Simulation summary

With r²SCAN+rVV10, we obtain for a surface Cu atom (bonded to 8 Cu, and to O of the adsorbate; 0.1 Å above the adsorbate-free surface's top heavy atom) beside intact adsorbed EtOH on bare Cu(100) (coverage 0.99 per nm²) a shortest bond length Cu-Cu of 2.53 Å, a longest bond length Cu-Cu of 2.57 Å and a bond length Cu-O (to the adsorbate) of 2.16 Å.